DFT results

According to optB88-vdW//rev-vdW-DF2, Al(CH<sub>3</sub>)F* dissociation to Al(CH<sub>3</sub>)* + F* on the RuAl(110) surface exposing both Al and Ru (remark: this method puts whole depositions too far uphill) has a ΔE<sub>rxn</sub> (species adsorbed separately) of 0.44 eV.
At the rev-vdW-DF2 level, CH<sub>3</sub>CH<sub>2</sub>I(ads) → CH<sub>3</sub>CHI(ads) + H(ads) on Rh(111) at a CH<sub>2</sub>CHCH<sub>2</sub> precoverage of 3.0 nm⁻² (simulation cell of 1.01 nm² in the surface plane) (remark: not checked against measurements; the layer rearranges into a higher form than its reference, and a lower one may exist; an adsorbed state may be short-lived) shows a ΔE<sub>rxn</sub> (species adsorbed separately) of 0.28 eV.